Relaxed structures from a DFT study of Al(CH3)2Cl adsorbed on Al/Rh-terminated RhAl(110) precovered with 5.9 Cl per nm²

They can include metastable forms and reference structures, such as a clean host or a free molecule. Learned potentials proposed many of the starting structures, and made any amorphous part.

A slab (Al33C2Cl7H6Rh32), relaxed in rev-vdW-DF2 with the first 32 atoms held:
80
Lattice="10.3569 0 0 -3.4523 9.7646 0 0 0 25" pbc="T T F"
Rh 0.863 1.221 6
Al 3.452 1.221 6
Rh 6.042 1.221 6
Al 8.631 1.221 6
Al 0 3.662 6
Rh 2.589 3.662 6
Al 5.178 3.662 6
Rh 7.768 3.662 6
Rh -0.863 6.103 6
Al 1.726 6.103 6
Rh 4.315 6.103 6
Al 6.905 6.103 6
Al -1.726 8.544 6
Rh 0.863 8.544 6
Al 3.452 8.544 6
Rh 6.042 8.544 6
Al 0 0 8.114
Rh 2.589 0 8.114
Al 5.178 0 8.114
Rh 7.768 0 8.114
Rh -0.863 2.441 8.114
Al 1.726 2.441 8.114
Rh 4.315 2.441 8.114
Al 6.905 2.441 8.114
Al -1.726 4.882 8.114
Rh 0.863 4.882 8.114
Al 3.452 4.882 8.114
Rh 6.042 4.882 8.114
Rh -2.589 7.324 8.114
Al 0 7.324 8.114
Rh 2.589 7.324 8.114
Al 5.179 7.324 8.114
Rh 0.815 1.246 10.232
Al 3.436 1.225 10.198
Rh 6.051 1.229 10.208
Al 5.174 3.648 10.224
Rh 7.787 3.643 10.245
Rh 2.581 3.662 10.21
Rh -0.866 6.098 10.191
Al 1.731 6.109 10.187
Rh 4.334 6.093 10.179
Al 6.9 6.085 10.222
Al -1.739 8.54 10.21
Rh 0.86 8.555 10.177
Al 3.465 8.564 10.199
Rh 6.023 8.558 10.227
Al 8.626 1.229 10.318
Al -0.011 3.666 10.264
Rh 2.523 0.022 12.149
Rh 2.577 7.383 12.108
Rh 4.287 2.372 12.199
Rh 5.926 4.889 12.221
Rh 0.847 4.986 12.193
Rh 7.681 7.346 12.19
Al 5.135 0.001 12.419
Rh 7.694 0.06 12.362
Al 1.655 2.476 12.441
Al -1.72 4.92 12.44
Al 3.442 4.901 12.424
Al 5.187 7.287 12.435
Al -0.025 7.357 12.402
Rh -0.876 2.508 12.486
Al 6.872 2.456 12.488
Al -3.44 9.756 12.521
Cl 2.24 5.376 14.342
Cl -1.903 6.261 14.35
Cl 4.205 8.116 14.345
Cl 0.446 8.774 14.313
Cl 2.887 2.23 14.354
Cl 6.252 3.659 14.397
Al 8.728 1.196 14.557
H 0.175 3.848 14.562
C -0.596 3.081 14.687
Cl -3.26 9.598 14.937
H 8.899 3.577 15.156
H -0.112 2.403 15.425
H 6.522 0.902 15.87
C 7.565 1.131 16.134
H 7.572 2.089 16.676
H 7.919 0.343 16.815

A slab (Al33C2Cl7H6Rh32), relaxed in rev-vdW-DF2 with the first 32 atoms held:
80
Lattice="10.3569 0 0 -3.4523 9.7646 0 0 0 25" pbc="T T F"
Rh 0.863 1.221 6
Al 3.452 1.221 6
Rh 6.042 1.221 6
Al 8.631 1.221 6
Al 0 3.662 6
Rh 2.589 3.662 6
Al 5.178 3.662 6
Rh 7.768 3.662 6
Rh -0.863 6.103 6
Al 1.726 6.103 6
Rh 4.315 6.103 6
Al 6.905 6.103 6
Al -1.726 8.544 6
Rh 0.863 8.544 6
Al 3.452 8.544 6
Rh 6.042 8.544 6
Al 0 0 8.114
Rh 2.589 0 8.114
Al 5.178 0 8.114
Rh 7.768 0 8.114
Rh -0.863 2.441 8.114
Al 1.726 2.441 8.114
Rh 4.315 2.441 8.114
Al 6.905 2.441 8.114
Al -1.726 4.882 8.114
Rh 0.863 4.882 8.114
Al 3.452 4.882 8.114
Rh 6.042 4.882 8.114
Rh -2.589 7.324 8.114
Al 0 7.324 8.114
Rh 2.589 7.324 8.114
Al 5.179 7.324 8.114
Rh 0.832 1.232 10.237
Al 3.451 1.218 10.192
Rh 6.066 1.201 10.187
Rh 7.791 3.639 10.233
Rh 2.582 3.657 10.201
Al 5.175 3.663 10.202
Rh -0.887 6.118 10.191
Al 1.723 6.109 10.184
Rh 4.315 6.117 10.185
Al 6.879 6.101 10.22
Al 3.474 8.529 10.236
Rh 6.046 8.548 10.207
Al -1.743 8.565 10.248
Rh 0.863 8.551 10.214
Al 8.652 1.229 10.251
Al -0.003 3.653 10.25
Rh 4.329 2.409 12.124
Rh 0.834 4.933 12.146
Rh 2.595 0.098 12.215
Rh 5.933 4.895 12.184
Rh 2.603 7.252 12.197
Rh 7.651 7.329 12.212
Rh 7.837 0.051 12.261
Al 6.916 2.431 12.428
Al 3.436 4.851 12.446
Al 8.619 4.889 12.423
Al -0.098 7.385 12.376
Al 1.842 9.723 12.444
Rh -0.861 2.481 12.466
Al 1.702 2.494 12.469
Al -3.371 9.737 12.575
Al 5.107 7.33 12.822
Cl 1.146 6.856 14.241
Cl 4.023 0.322 14.322
Cl 6.139 3.475 14.326
Cl -2.102 6.146 14.336
Cl 2.658 3.632 14.405
Al 8.684 1.011 14.501
C -0.758 3.033 14.647
H -0.107 3.915 14.613
Cl 4.787 7.031 14.965
Cl -3.173 9.632 14.986
H 8.66 3.369 15.114
H -0.201 2.373 15.345
H 6.5 1.118 15.902
C 7.542 0.821 16.079
H 4.105 9.526 16.373
H 7.94 1.423 16.911

A slab (Al33C2Cl7H6Rh32), relaxed in rev-vdW-DF2 with the first 32 atoms held:
80
Lattice="10.3569 0 0 -3.4523 9.7646 0 0 0 25" pbc="T T F"
Rh 0.863 1.221 6
Al 3.452 1.221 6
Rh 6.042 1.221 6
Al 8.631 1.221 6
Al 0 3.662 6
Rh 2.589 3.662 6
Al 5.178 3.662 6
Rh 7.768 3.662 6
Rh -0.863 6.103 6
Al 1.726 6.103 6
Rh 4.315 6.103 6
Al 6.905 6.103 6
Al -1.726 8.544 6
Rh 0.863 8.544 6
Al 3.452 8.544 6
Rh 6.042 8.544 6
Al 0 0 8.114
Rh 2.589 0 8.114
Al 5.178 0 8.114
Rh 7.768 0 8.114
Rh -0.863 2.441 8.114
Al 1.726 2.441 8.114
Rh 4.315 2.441 8.114
Al 6.905 2.441 8.114
Al -1.726 4.882 8.114
Rh 0.863 4.882 8.114
Al 3.452 4.882 8.114
Rh 6.042 4.882 8.114
Rh -2.589 7.324 8.114
Al 0 7.324 8.114
Rh 2.589 7.324 8.114
Al 5.179 7.324 8.114
Rh 0.814 1.248 10.236
Al 3.435 1.231 10.207
Rh 6.043 1.217 10.187
Rh 2.587 3.662 10.231
Al 5.159 3.654 10.23
Rh 7.787 3.653 10.204
Rh -0.859 6.097 10.192
Al 1.742 6.104 10.197
Rh 4.335 6.084 10.202
Al 6.911 6.09 10.216
Al -1.736 8.542 10.21
Al 3.466 8.545 10.194
Rh 0.862 8.553 10.186
Rh 6.031 8.557 10.221
Al 8.63 1.229 10.301
Al -0.006 3.667 10.27
Rh 2.612 7.356 12.124
Rh 2.505 0.03 12.155
Rh 4.322 2.372 12.225
Rh 6.071 4.812 12.213
Rh 0.862 4.977 12.208
Rh 7.694 7.35 12.196
Rh 7.696 0.05 12.332
Al 6.87 2.436 12.344
Al 5.214 7.291 12.386
Al -0.003 7.353 12.386
Al 1.675 9.752 12.41
Al 1.658 2.474 12.451
Rh 9.458 2.508 12.493
Al -1.714 4.926 12.484
Al -3.448 9.76 12.555
Al 3.456 4.905 12.703
Cl 4.139 8.101 14.287
Cl 0.364 8.819 14.286
Cl 2.885 2.304 14.377
Cl 1.875 5.451 14.444
Cl -1.95 6.268 14.386
Al 8.616 1.215 14.522
Cl 5.1 4.899 14.465
H 0.126 3.785 14.617
C -0.705 3.08 14.707
Cl 6.936 9.619 15.018
H 8.804 3.633 15.135
H -0.306 2.388 15.482
H 6.628 2.297 15.709
H 6.536 0.531 15.91
C 7.226 1.386 15.893
H 7.675 1.482 16.894

A slab (Al33C2Cl7H6Rh32), relaxed in rev-vdW-DF2 with the first 32 atoms held:
80
Lattice="10.3569 0 0 -3.4523 9.7646 0 0 0 25" pbc="T T F"
Rh 0.863 1.221 6
Al 3.452 1.221 6
Rh 6.042 1.221 6
Al 8.631 1.221 6
Al 0 3.662 6
Rh 2.589 3.662 6
Al 5.178 3.662 6
Rh 7.768 3.662 6
Rh -0.863 6.103 6
Al 1.726 6.103 6
Rh 4.315 6.103 6
Al 6.905 6.103 6
Al -1.726 8.544 6
Rh 0.863 8.544 6
Al 3.452 8.544 6
Rh 6.042 8.544 6
Al 0 0 8.114
Rh 2.589 0 8.114
Al 5.178 0 8.114
Rh 7.768 0 8.114
Rh -0.863 2.441 8.114
Al 1.726 2.441 8.114
Rh 4.315 2.441 8.114
Al 6.905 2.441 8.114
Al -1.726 4.882 8.114
Rh 0.863 4.882 8.114
Al 3.452 4.882 8.114
Rh 6.042 4.882 8.114
Rh -2.589 7.324 8.114
Al 0 7.324 8.114
Rh 2.589 7.324 8.114
Al 5.179 7.324 8.114
Rh 0.837 1.222 10.217
Al 3.446 1.214 10.192
Rh 6.063 1.202 10.183
Al 8.652 1.229 10.241
Al -0.005 3.654 10.226
Rh 2.591 3.659 10.185
Al 5.175 3.661 10.207
Rh 7.77 3.652 10.227
Rh -0.872 6.112 10.201
Al 1.726 6.112 10.195
Rh 4.311 6.122 10.19
Al 6.881 6.105 10.23
Al 3.468 8.53 10.227
Rh 6.045 8.546 10.214
Rh 0.855 8.557 10.229
Al -1.745 8.562 10.26
Rh 4.278 2.426 12.129
Rh 0.803 4.936 12.148
Rh 2.554 0.103 12.231
Rh 5.923 4.897 12.196
Rh 2.61 7.269 12.21
Rh 7.665 7.34 12.223
Rh 7.817 0.046 12.255
Rh -0.871 2.481 12.317
Al 6.899 2.411 12.444
Al 1.69 2.487 12.397
Al 3.425 4.87 12.42
Al 8.614 4.901 12.433
Al -0.081 7.379 12.439
Al 1.83 9.742 12.431
Al 5.114 7.337 12.815
Al -3.416 9.724 12.764
Cl 4.012 0.634 14.264
Cl 6.133 3.495 14.32
Cl 2.191 3.945 14.305
Cl 1.258 7.26 14.318
Cl -1.989 6.137 14.363
Al 8.562 0.546 14.632
Cl 9.382 2.714 14.769
H -2.821 8.637 14.913
Cl 4.981 7.114 15.004
C -3.236 9.652 14.984
H 1.028 0.625 15.072
H 3.102 9.342 15.925
H 6.643 9.64 15.989
C 7.273 0.388 16.105
H 6.725 1.332 16.239
H 7.814 0.164 17.039

A slab (Al33C2Cl7H6Rh32), relaxed in rev-vdW-DF2 with the first 32 atoms held:
80
Lattice="10.3569 0 0 -3.4523 9.7646 0 0 0 25" pbc="T T F"
Rh 0.863 1.221 6
Al 3.452 1.221 6
Rh 6.042 1.221 6
Al 8.631 1.221 6
Al 0 3.662 6
Rh 2.589 3.662 6
Al 5.178 3.662 6
Rh 7.768 3.662 6
Rh -0.863 6.103 6
Al 1.726 6.103 6
Rh 4.315 6.103 6
Al 6.905 6.103 6
Al -1.726 8.544 6
Rh 0.863 8.544 6
Al 3.452 8.544 6
Rh 6.042 8.544 6
Al 0 0 8.114
Rh 2.589 0 8.114
Al 5.178 0 8.114
Rh 7.768 0 8.114
Rh -0.863 2.441 8.114
Al 1.726 2.441 8.114
Rh 4.315 2.441 8.114
Al 6.905 2.441 8.114
Al -1.726 4.882 8.114
Rh 0.863 4.882 8.114
Al 3.452 4.882 8.114
Rh 6.042 4.882 8.114
Rh -2.589 7.324 8.114
Al 0 7.324 8.114
Rh 2.589 7.324 8.114
Al 5.179 7.324 8.114
Rh 0.844 1.231 10.18
Al 3.448 1.215 10.187
Rh 6.044 1.225 10.191
Al 8.635 1.238 10.222
Al 0.005 3.675 10.224
Rh 2.597 3.661 10.21
Rh 7.748 3.681 10.245
Rh -0.873 6.095 10.207
Al 1.743 6.099 10.198
Rh 4.364 6.077 10.232
Al -1.739 8.524 10.199
Rh 0.866 8.533 10.177
Al 3.465 8.547 10.21
Rh 6.06 8.53 10.227
Al 5.19 3.657 10.264
Al 6.91 6.094 10.318
Rh 2.655 7.301 12.149
Rh -0.851 9.705 12.108
Rh 4.331 2.337 12.194
Rh -0.748 2.434 12.222
Rh 0.891 4.951 12.199
Rh 4.402 9.743 12.19
Al -0.008 0.037 12.435
Al 1.736 2.423 12.424
Al 6.899 2.403 12.44
Al 3.523 4.848 12.441
Rh -2.516 7.263 12.361
Al 0.044 7.322 12.42
Al 1.751 9.731 12.402
Rh 6.055 4.816 12.488
Al -1.693 4.867 12.487
Al 5.166 7.333 12.521
Cl 2.938 1.95 14.343
Cl 1.276 8.312 14.313
Cl -2.474 8.974 14.345
Cl 7.08 1.061 14.35
Cl -1.074 3.663 14.397
Cl 2.291 5.095 14.353
H 4.996 3.485 14.569
Al 6.806 6.129 14.557
C 5.775 4.245 14.689
Cl 4.987 7.494 14.94
H 6.636 3.744 15.155
H 5.298 4.926 15.43
H -1.338 6.403 15.86
C 7.973 6.197 16.131
H 7.951 5.249 16.689
H 7.634 7.002 16.802

A slab (Al33C2Cl7H6Rh32), relaxed in rev-vdW-DF2 with the first 32 atoms held:
80
Lattice="10.3569 0 0 -3.4523 9.7646 0 0 0 25" pbc="T T F"
Rh 0.863 1.221 6
Al 3.452 1.221 6
Rh 6.042 1.221 6
Al 8.631 1.221 6
Al 0 3.662 6
Rh 2.589 3.662 6
Al 5.178 3.662 6
Rh 7.768 3.662 6
Rh -0.863 6.103 6
Al 1.726 6.103 6
Rh 4.315 6.103 6
Al 6.905 6.103 6
Al -1.726 8.544 6
Rh 0.863 8.544 6
Al 3.452 8.544 6
Rh 6.042 8.544 6
Al 0 0 8.114
Rh 2.589 0 8.114
Al 5.178 0 8.114
Rh 7.768 0 8.114
Rh -0.863 2.441 8.114
Al 1.726 2.441 8.114
Rh 4.315 2.441 8.114
Al 6.905 2.441 8.114
Al -1.726 4.882 8.114
Rh 0.863 4.882 8.114
Al 3.452 4.882 8.114
Rh 6.042 4.882 8.114
Rh -2.589 7.324 8.114
Al 0 7.324 8.114
Rh 2.589 7.324 8.114
Al 5.179 7.324 8.114
Rh 0.847 1.229 10.22
Al 3.452 1.224 10.213
Rh 6.038 1.221 10.177
Al 8.619 1.22 10.237
Al -0.014 3.656 10.233
Rh 2.579 3.674 10.21
Al 5.175 3.672 10.204
Rh 7.759 3.666 10.183
Rh -0.856 6.107 10.208
Al 1.716 6.111 10.25
Rh 4.317 6.108 10.232
Al 6.912 6.107 10.239
Rh 0.854 8.543 10.208
Al 3.44 8.538 10.203
Rh 6.044 8.545 10.213
Al -1.724 8.553 10.23
Rh 7.639 0.015 12.192
Rh 2.54 0.076 12.209
Rh 4.325 2.473 12.162
Rh 9.377 2.469 12.246
Rh 6.087 4.817 12.237
Rh 0.759 4.897 12.235
Rh 2.539 7.398 12.229
Rh 7.712 7.407 12.24
Al 5.117 0.026 12.45
Al 1.718 2.457 12.435
Al 3.374 4.935 12.416
Al 8.587 4.899 12.394
Al 5.23 7.31 12.407
Al 10.34 0.006 12.472
Al 6.883 2.42 12.467
Al 0.002 7.3 12.501
Cl 1.526 3.764 14.341
Cl 4.691 4.824 14.309
Cl 4.075 8.076 14.262
Cl 9.908 1.08 14.408
Cl -1.382 7.058 14.396
Cl 3.975 0.203 14.519
H 6.004 2.614 14.625
H 7.187 1.252 14.917
C 6.591 2.055 15.38
H 7.274 2.768 15.866
Al 5.195 1.248 16.529
H 2.604 8.634 16.998
Cl 3.694 2.629 17.171
C 1.998 9.369 17.549
H 1.035 8.9 17.8
H 2.516 9.582 18.498

A slab (Al32Cl6Rh32), relaxed in rev-vdW-DF2 with the first 32 atoms held:
70
Lattice="10.3569 0 0 -3.4523 9.7646 0 0 0 25" pbc="T T F"
Rh 0.863 1.221 6
Al 3.452 1.221 6
Rh 6.042 1.221 6
Al 8.631 1.221 6
Al 0 3.662 6
Rh 2.589 3.662 6
Al 5.178 3.662 6
Rh 7.768 3.662 6
Rh -0.863 6.103 6
Al 1.726 6.103 6
Rh 4.315 6.103 6
Al 6.905 6.103 6
Al -1.726 8.544 6
Rh 0.863 8.544 6
Al 3.452 8.544 6
Rh 6.042 8.544 6
Al 0 0 8.114
Rh 2.589 0 8.114
Al 5.178 0 8.114
Rh 7.768 0 8.114
Rh -0.863 2.441 8.114
Al 1.726 2.441 8.114
Rh 4.315 2.441 8.114
Al 6.905 2.441 8.114
Al -1.726 4.882 8.114
Rh 0.863 4.882 8.114
Al 3.452 4.882 8.114
Rh 6.042 4.882 8.114
Rh -2.589 7.324 8.114
Al 0 7.324 8.114
Rh 2.589 7.324 8.114
Al 5.179 7.324 8.114
Rh 0.861 1.228 10.187
Al 3.438 1.226 10.218
Rh 6.044 1.237 10.205
Al 8.62 1.228 10.236
Al -0.002 3.672 10.24
Rh 2.586 3.663 10.218
Al 5.179 3.654 10.24
Rh 7.758 3.67 10.239
Rh -0.871 6.098 10.203
Al 1.726 6.102 10.188
Rh 4.334 6.095 10.189
Al 6.898 6.096 10.241
Al -1.743 8.538 10.222
Rh 6.025 8.546 10.207
Rh 0.844 8.563 10.199
Al 3.447 8.555 10.22
Rh 2.542 7.336 12.144
Rh 2.469 0.047 12.204
Rh 4.295 2.374 12.217
Rh 9.485 2.451 12.231
Rh 5.939 4.915 12.249
Rh 0.848 4.981 12.221
Rh 7.664 7.372 12.217
Rh 7.653 0.049 12.266
Al 10.296 0.022 12.371
Al 3.471 4.884 12.409
Al -0.058 7.362 12.388
Al 1.686 9.756 12.435
Al 6.901 2.434 12.533
Al 1.646 2.51 12.493
Al -1.688 4.895 12.485
Al 5.145 7.337 12.504
Cl 2.302 5.679 14.266
Cl 0.312 8.881 14.275
Cl 2.922 2.432 14.398
Cl 6.464 3.617 14.43
Cl -1.881 6.293 14.354
Cl 4.876 8.673 14.414
